{"formula": "Ga2RuSc", "sg": "P2_1/m, no. 11", "case": "face: (0 0 1), rich: Ga", "xc": "DFT (r2SCAN)", "surface energy of the lowest termination of (001) at the Ga-rich limit [J/m²]": 1.20, "work function of the lowest termination of (001) at the Ga-rich limit [eV]": 3.56}
{"formula": "ordered TaGa1.5Al1.5", "sg": "P-4m2, no. 115", "case": "face: (0 0 1), rich: Ga", "xc": "DFT (r2SCAN)", "surface energy of the lowest termination of (001) at the Ga-rich limit [J/m²]": 1.17}